- hexagonal BaPt$_{3}$Al$_{2}$ (P6/mmm): r2SCAN volume 19 Å^3/atom